DFT results

r2SCAN meta-GGA predicts that the (001) surface of Hf2V2C3 (C2/m, monoclinic) (14.9 Å thin film) (remark: doubtful: it includes the strain energy of another functional's geometry) has a surface formation energy of 2.30 J m⁻².
r2SCAN+rVV10 gives Sr4Au3Bi (I4/mmm) a DOS near E_F (about ±0.4 eV) of 0.457 states/eV per atom.
HSE06 hybrid DFT gives the (100) surface of MgTaGe (P4/nmm) (11.9 Å film) a DOS near E_F (about ±0.2 eV) of 0.426 states/eV per atom.
SevenNet-0 (machine-learned potential) gives scandium-site niobium in YScRhNi (F-43m, cubic) (site fraction 1/8) an energy of substitution of 1.12 eV.
PET-MAD-S 1.6 (machine-learned potential) predicts that Pd2Au2Ag3 (C2/m) has a volume of 16.7 A^3/atom.
In the lab, Al0.5In0.5N (alloy, wurtzite, P63mc) shows an optical gap of 2.56 eV (film, sputtered on sapphire, degenerate n-type 10^20-10^21 cm-3, Burstein-Moss shifted). HSE06 hybrid DFT gives InAlN2 (Cm, monoclinic) a calculated largest E_g near the Fermi energy of 2.501 eV and a calculated highest occupied to lowest unoccupied eigenvalue gap of 2.501 eV.
HSE06 hybrid DFT gives Pt6Ir4AlCo (Amm2, orthorhombic) (remark: not the ground state) a DOS near E_F (about ±0.4 eV) of 0.492 states/eV per atom, a spin polarization around the Fermi energy of 1.26 % and a highest spin moment of any atom of 2.457 μ_B.
DFT (PBEsol) predicts that Co3Cu5 (R-3m) has a B_0 of 188 GPa.
Measurements on PtTe2 (P-3m1) find a formation enthalpy of -14 kcal/mol, or -0.202 eV/atom (298 K). r2SCAN+rVV10 gives PtTe2 (platinum ditelluride) (P63mc, hexagonal) (remark: doubtful: it includes the strain energy of another functional's geometry) an E_form of -0.42 eV atom⁻¹.
HISS gives the (010) surface of TiAs2-type hafnium diantimonide (11.2 Å thin film) (remark: doubtful: it includes the strain energy of another functional's geometry) a surface formation energy of 0.98 J m⁻².
r2SCAN meta-GGA gives silicon-site silver (site 1 of 2) in 4H-silicon carbide (Ag doping level: 2.78%) a lattice parameter a of 3.088 Å, a c lattice constant of 10.12 Å, an average distance from the dopant site to its 4 nearest neighbors of 2.140 Å and a change in average atomic volume of 1.171 %.
rVV10 gives oxygen-site arsenic (site 3 of 4) in SrBi2O4 (C2/m, monoclinic) (site fraction 1/16) a total spin magnetic moment of the cell of 1 μ_B and a highest spin moment of any atom of 0.423 μ_B.
MS-PBEl predicts that In2Te (P-3m1, trigonal) (remark: doubtful) has a DOS near E_F (about ±0.4 eV) of 0.289 states/eV per atom.
r2SCAN+SOC gives Au substituting for Ge in GeAs2Te4 (R-3m) (1 in 4) (remark: doubtful: it includes the strain energy of another functional's geometry) an energy of substitution of 0.37 eV.
r2SCAN meta-GGA gives nitrogen-site sulfur (next to 6 Hf) in Hf2ZrTiN4 (P3m1, trigonal) (site fraction 1/16) a DOS near E_F (about ±0.4 eV) of 0.298 states/eV per atom.
DFT-LDA predicts that sulfur-site chlorine (site 2 of 2) in Na3BS3 (sodium orthothioborate) (C2/c, monoclinic) (site fraction 1/12) has a calculated highest occupied to lowest unoccupied eigenvalue gap of 0.362 eV.